First-principles data

| Formula | Symmetry | Functional | Result |
|---|---|---|---|
| NHS2O4F2 | P2_1 | r2SCAN+rVV10 | hole mass (along b) 11 m_e; hole mass (along [10−1]) 16 m_e |
| Rb2Ag2SiS4 | C2/c | r2SCAN+rVV10 | hole mass (at 12° from c) 2.3 m_e; hole mass (along b) 5.3 m_e; hole mass (at 12° from the normal to the bc plane) 8.0 m_e |
| monoclinic cobalt metagermanate | - | r2SCAN+U | hole mass (along c) 3.6 m_e |
| CaPbMn2F8 | Cmmm | r2SCAN+U | hole mass (along c) 14 m_e; hole mass (along a) 15 m_e; hole mass (along b) 21 m_e |
| Sr2BiAlS5 | Cmc21 | r2SCAN meta-GGA | hole mass (along a) 0.74 m_e; hole mass (along c) 1.1 m_e; hole mass (along b) 3.6 m_e |
| AgZnInSe3 | Cm | r2SCAN+rVV10 | hole mass (along b) 0.26 m_e; hole mass (along c) 1.7 m_e; hole mass (normal to the bc plane) 22 m_e |
| CrTa2O5N | P1 | r2SCAN+U | hole mass (at 6° from the normal to the bc plane) 3.4 m_e; hole mass (at 11° from [011]) 18 m_e |
| HgCd2S3 | Cc | r2SCAN+rVV10 | hole mass (at 2° from the normal to the ab plane) 0.74 m_e; hole mass (at 2° from a) 0.86 m_e; hole mass (along b) 0.88 m_e |
| FrBr2 | I4/mmm | r2SCAN+rVV10 | hole mass (in the ab plane) 8.1 m_e; hole mass (along c) 0.41 m_e |
| TcO3Cl | P2_1/c | r2SCAN+rVV10 | hole mass (at 11° from c) 4.1 m_e; hole mass (along b) 6.5 m_e; hole mass (at 11° from the normal to the bc plane) 15 m_e |
| TaMoS4 | Pm | r2SCAN+rVV10 | hole mass (along b) 0.78 m_e; hole mass (along a) 0.84 m_e; hole mass (normal to the ab plane) 13 m_e |
| K2SnCl4F2 | C2/m | r2SCAN+rVV10 | hole mass (at 4° from the normal to the ab plane) 1.1 m_e; hole mass (along b) 1.4 m_e; hole mass (at 4° from a) 12 m_e |